Relaxed structures from a DFT study of N on O's site next to interstitial H in Y2O3 (Ia-3)

They can include metastable forms, forms that only their symmetry keeps from distorting, and reference structures, such as a clean host or a free molecule. Many lattices were held, and may come from another functional. Learned potentials proposed many of the starting structures, and made any amorphous part.

A supercell with the defect (1 H, 1 N, 95 O and 64 Y atoms, charge -1, net moment 1 μB), relaxed in HSE06:
161
Lattice="0 -10.6089 -10.6089 -10.6089 10.6089 0 10.6089 0 -10.6089" pbc="T T T"
O 6.8 -6.686 -20.171
O 9.552 -9.133 -19.834
O 1.38 -1.054 -19.732
Y 7.602 -5.305 -18.56
Y -2.306 -0.007 -18.559
Y 5.309 -2.66 -18.216
Y -0.017 2.64 -18.195
O 9.19 -6.351 -17.395
O 3.924 -4.271 -17.404
O 1.391 1.034 -17.413
O 6.335 -6.794 -17.29
O 1.046 -3.816 -17.297
O -1.048 -1.497 -17.294
O 6.793 -3.931 -16.954
O 3.824 -1.417 -16.954
O -1.503 1.371 -16.948
Y 2.726 2.351 -15.996
Y 7.945 -7.608 -15.907
Y 5.299 -5.304 -15.91
Y 10.579 -5.298 -15.902
Y 2.65 -3.006 -15.915
Y -2.663 -2.317 -15.916
Y 0.011 0.008 -15.908
Y 5.317 -0.024 -15.91
O 3.805 -6.681 -14.874
O -1.49 -3.927 -14.873
O 1.49 -1.383 -14.878
O -3.821 1.379 -14.864
O 9.099 -3.917 -14.847
O 4.258 -3.813 -14.534
O -4.264 -1.489 -14.533
O 6.376 -1.511 -14.532
O 1.039 1.497 -14.541
O -1.075 3.815 -14.519
O 3.92 -9.563 -14.424
O 6.674 -6.347 -14.419
O 1.376 -4.259 -14.425
O -1.384 -1.05 -14.42
O 3.94 1.05 -14.448
Y 5.297 -7.955 -13.61
Y -0.001 -2.654 -13.6
Y -2.321 -5.31 -13.279
Y 2.993 -5.297 -13.26
Y -3.003 0 -13.258
Y 2.302 0.037 -13.299
Y 7.62 -0.004 -13.268
Y -2.311 5.305 -13.252
Y -0.002 -7.963 -12.92
Y -5.308 -2.661 -12.921
Y 5.31 -2.642 -12.921
Y -0.001 2.655 -12.921
O 1.369 -6.35 -12.091
O -3.927 -4.263 -12.101
O 6.688 -4.24 -12.114
O -6.686 -1.045 -12.1
O 3.948 -1.001 -12.13
O -1.389 1.053 -12.1
O 1.375 4.264 -12.092
O 4.255 -6.784 -12.019
O -1.057 -3.833 -11.992
O 1.042 -1.446 -12.016
O -4.269 1.492 -11.988
O 6.365 1.493 -11.99
O 4.269 3.811 -11.966
O -1.042 6.795 -11.984
O 1.484 -9.235 -11.666
O -1.516 -6.708 -11.675
O 3.81 -3.896 -11.668
O -3.814 -1.381 -11.651
O 6.803 -1.373 -11.653
O 1.492 1.393 -11.659
O -1.497 3.928 -11.641
Y 2.647 -7.61 -10.613
Y -0.044 -5.355 -10.582
Y -5.301 -5.304 -10.609
Y 5.31 -5.296 -10.628
Y -2.644 -3 -10.611
Y -7.953 -2.304 -10.61
Y 2.674 -2.202 -10.634
Y -10.604 0.002 -10.602
Y -5.301 0.013 -10.591
Y -0.007 0.011 -10.619
Y 5.321 0.018 -10.614
Y -2.677 2.309 -10.589
Y 7.957 2.295 -10.608
Y 2.652 3.006 -10.61
Y -0.003 5.302 -10.608
Y -2.652 7.613 -10.608
H 2.28 -4.494 -10.171
N 1.592 -3.974 -9.608
O -1.468 -1.391 -9.575
O -6.808 1.386 -9.561
O 3.82 1.395 -9.568
O -3.833 3.936 -9.565
O 1.493 6.683 -9.566
O -1.488 9.228 -9.563
O 1.04 -6.859 -9.207
O -4.253 -3.815 -9.23
O -6.345 -1.497 -9.229
O 4.287 -1.444 -9.233
O -1.047 1.494 -9.231
O 1.046 3.815 -9.226
O -6.703 4.311 -9.236
O -4.256 6.803 -9.239
O -1.376 -4.268 -9.112
O 1.395 -1.019 -9.134
O -3.926 1.039 -9.113
O 6.685 1.048 -9.113
O 3.926 4.267 -9.114
O -1.376 6.353 -9.12
Y 0.067 -2.692 -8.325
Y -5.389 2.718 -8.25
Y 5.304 2.659 -8.305
Y 0.001 7.956 -8.305
Y -7.597 -0.015 -7.952
Y -2.3 -0.011 -7.97
Y 3.013 0.014 -7.956
Y -2.994 5.304 -7.957
Y 2.303 5.304 -7.957
Y 2.373 -5.433 -7.827
Y 0.002 2.65 -7.611
Y -5.31 7.96 -7.615
O -3.905 -1.069 -6.799
O 1.389 1.049 -6.798
O -1.356 4.262 -6.801
O -6.689 6.421 -6.788
O -3.927 9.567 -6.787
O 1.046 -3.842 -6.665
O -1.012 -1.513 -6.706
O -6.292 1.368 -6.7
O 4.265 1.5 -6.683
O -4.178 3.795 -6.697
O -1.478 1.366 -6.356
O -3.826 6.676 -6.366
O 3.807 -1.356 -6.345
O -9.251 3.892 -6.265
O 1.495 3.924 -6.348
Y -5.377 5.224 -5.378
Y -2.636 -2.309 -5.316
Y 0.009 -0.012 -5.32
Y 5.303 0 -5.302
Y 2.651 2.306 -5.305
Y -2.642 2.988 -5.307
Y 0 5.304 -5.307
Y -7.957 7.613 -5.301
O 1.49 -1.378 -4.254
O -3.801 1.365 -4.257
O -6.809 3.913 -4.178
O 1.042 1.489 -3.931
O -1.035 3.817 -3.929
O -6.364 6.783 -3.925
O -1.371 -1.04 -3.828
O -3.93 4.239 -3.831
O -9.242 6.355 -3.801
Y -0.002 -2.652 -2.996
Y -5.302 2.651 -2.995
Y 2.303 -0.003 -2.652
Y -7.612 5.308 -2.646
O -1.373 1.034 -1.49
O -9.566 9.118 -1.378
O -6.788 6.686 -1.034
